DD-r2SCANH with spin-orbit coupling run on delafossite CuLaO2 (R-3m, rhombohedral) finished: DD-r²SCANH direct–fundamental gap difference Eg,dir − Eg = 0.03 eV
DD-r2SCANH with spin-orbit coupling run on TaInPtO6 (P42nm, tetragonal) finished: DD-r²SCANH direct–fundamental gap difference Eg,dir − Eg = 0.24 eV
DD-r2SCANH with spin-orbit coupling run on Mg2SeS (P-4m2) finished: DD-r²SCANH direct–fundamental gap difference Eg,dir − Eg = 0.00 eV
DD-r2SCANH run on open-framework Si (Si24) finished: DD-r²SCANH direct–fundamental gap difference Eg,dir − Eg = 0.07 eV
DD-r2SCANH with spin-orbit coupling run on WBSe3 (P-3m1, trigonal) finished: DD-r²SCANH direct–fundamental gap difference Eg,dir − Eg = 0.18 eV
DD-r2SCANH with spin-orbit coupling run on TlSe-type InTlS2 (I4/mcm, tetragonal) finished: DD-r²SCANH direct–fundamental gap difference Eg,dir − Eg = 0.00 eV
DD-r2SCANH with spin-orbit coupling run on Bi2Ti2O7 (Ima2) finished: DD-r²SCANH direct–fundamental gap difference Eg,dir − Eg = 0.27 eV
DD-r2SCANH with spin-orbit coupling run on In4As3P (Pmm2, orthorhombic) finished: DD-r²SCANH direct–fundamental gap difference Eg,dir − Eg = 0.00 eV
DD-r2SCANH with spin-orbit coupling run on Cs3PO4 (Pnma, orthorhombic) finished: DD-r²SCANH direct–fundamental gap difference Eg,dir − Eg = 0.00 eV
DD-r2SCANH with spin-orbit coupling run on ThC2N4 (Fddd, orthorhombic) finished: DD-r²SCANH direct–fundamental gap difference Eg,dir − Eg = 0.08 eV
DD-r2SCANH with spin-orbit coupling run on NbAlBa2O6 (Fm-3m, cubic) finished: DD-r²SCANH direct–fundamental gap difference Eg,dir − Eg = 0.00 eV
DD-r2SCANH with spin-orbit coupling run on Ga3LiAs2Se2 (P-4m2, tetragonal) finished: DD-r²SCANH direct–fundamental gap difference Eg,dir − Eg = 0.00 eV
DD-r2SCANH with spin-orbit coupling run on BaGeO3 (P212121) finished: DD-r²SCANH direct–fundamental gap difference Eg,dir − Eg = 0.05 eV
DD-r2SCANH with spin-orbit coupling run on Rb2SnBr2F2 (Pnma) finished: DD-r²SCANH direct–fundamental gap difference Eg,dir − Eg = 0.07 eV
DD-r2SCANH with spin-orbit coupling run on ZrSe2 (R-3m, rhombohedral) finished: DD-r²SCANH direct–fundamental gap difference Eg,dir − Eg = 0.81 eV
DD-r2SCANH with spin-orbit coupling run on In2Cd2MgAs2Se2S (Imm2, orthorhombic) finished: DD-r²SCANH direct–fundamental gap difference Eg,dir − Eg = 0.01 eV
DD-r2SCANH with spin-orbit coupling run on TaHgLiS4 (I-4, tetragonal) finished: DD-r²SCANH direct–fundamental gap difference Eg,dir − Eg = 0.35 eV
DD-r2SCANH with spin-orbit coupling run on delafossite CuCoO2 (R-3m) finished: DD-r²SCANH direct–fundamental gap difference Eg,dir − Eg = 0.76 eV
DD-r2SCANH with spin-orbit coupling run on Re2KCs3N6 (C2/m, monoclinic) finished: DD-r²SCANH direct–fundamental gap difference Eg,dir − Eg = 0.07 eV
DD-r2SCANH with spin-orbit coupling run on TiTl5F9 (Pmc21, orthorhombic) finished: DD-r²SCANH direct–fundamental gap difference Eg,dir − Eg = 0.04 eV
DD-r2SCANH with spin-orbit coupling run on BaZnBO3F (P-6, hexagonal) finished: DD-r²SCANH direct–fundamental gap difference Eg,dir − Eg = 0.65 eV